Simulation summary

* a free-standing (001) film of 2 cation layers cut from tetragonal (P42/nmc) Hf0.5Zr0.5O2, indexed on a 3.6 × 3.6 × 5.2 Å cell, Hf and Zr in alternate planes, with 2 H2O taken up on each face per 26 Å² cell: r²SCAN+rVV10 (remark: not checked against measurements; the film left that phase as it relaxed, and what it became depends on the search) mean cation q_Bader (cation layer 1 from the surface, two-face average) 2.70 e
* Pca2_1 ZrO2 (110) slab in vacuum (8 cation layers), polar axis c, bare: r²SCAN+rVV10 (remark: not checked against measurements) mean cation q_Bader (cation layer 1 from the surface, two-face average) 2.59 e, mean cation q_Bader (cation layer 2 from the surface, two-face average) 2.67 e, mean cation q_Bader (cation layer 3 from the surface, two-face average) 2.68 e, mean cation q_Bader (cation layer 4 from the surface, two-face average) 2.68 e
* a free-standing (101) film of 4 cation layers cut from polar orthorhombic (Pca21) HfO2, polar axis c, with 1 × (F⁻ added on the positive face and O replaced by F on the negative face) per 36 Å² cell: r²SCAN+rVV10 (remark: not checked against measurements) avg. cation Bader charge, cation layer no. 1 from positive polar face 2.62 e, avg. cation Bader charge, cation layer no. 2 from positive polar face 2.65 e, avg. cation Bader charge, cation layer no. 3 from positive polar face 2.66 e, avg. cation Bader charge, cation layer no. 4 from positive polar face 2.62 e